Task: estimate the result of a mean-field microkinetic model on r2SCAN+rVV10//rev-vdW-DF2 (worse than guessing on published processes) for thermal ALD of Ir on Ir(100) from Ir(EtCp)(cod), then H2 (doses: 10 Pa for 2 s then 100 Pa for 10 s, with 5 s purges, cod: 1,5-cyclooctadiene) (remark: this model missed its lab check; the model has no sink for the precursor's carbon, so any that stays limits growth; no growth of Ir; that may be false, as this functional puts deposition too far uphill).
Answer: net Ir growth per cycle (100 °C) 0.00 atoms/nm² and net Ir growth per cycle (200 °C) 0.00 atoms/nm²